Simulation summary

Crystal & Symmetry & Theory & Result \\
\hline
Ag₂HgOSiTe₃ & Cm, monoclinic & r2SCAN & volume 28.4 Å³ per atom \\
BaMg₃ & Pmmm, orthorhombic & LDA+SOC & density of states within about 0.2 eV of the Fermi level 0.802 states/eV per atom \\
Ag₂NSr₄ & I4/mmm, tetragonal & mTASK & density of states within about 0.2 eV of the Fermi level 0.398 states/eV per atom \\
A15 Nb₃Pt & Pm-3n, cubic & HSE03 & density of states within about 0.2 eV of the Fermi level 1.149 states/eV per atom \\